Simulation summary

crystal; case; theory; remark; Bader atomic charge q(Mo) in the electronic ground state [e]; Bader charge of Mo with the core hole (hole charge included) [e]
bare Mo(110) slab; "surface Mo atom (bonded to 10 Mo, and to C of the adsorbate; level with the adsorbate-free surface's top heavy atom) beside intact adsorbed Pt(MeCp)Me3, surface coverage 0.89 nm⁻²"; r2SCAN on r2SCAN+rVV10 geometries; partly dissociated, with a bond stretched by over 18%; 0.13; -0.32